clean Co(0001), reaction Ru(EtCp)(dmpd) → Ru(EtCp)* + dmpd* (Ru(EtCp)(dmpd) = (2,4-dimethylpentadienyl)(ethylcyclopentadienyl)ruthenium), 0.84 nm² periodic slab model / optB88-vdW//r2SCAN+rVV10 (remark: not checked against measurements) / reaction energy (from the separated reactants to the adsorbed products): -2.06 eV